Calculated properties

ordered GaTe0.625Se0.375 (space group Pm, monoclinic), Pm configuration, 19% heteroatomic pairs by rev-vdW-DF2 -> energy difference ΔE with respect to the Pm arrangement having 36% dissimilar-atom pairs 0.197 meV/atom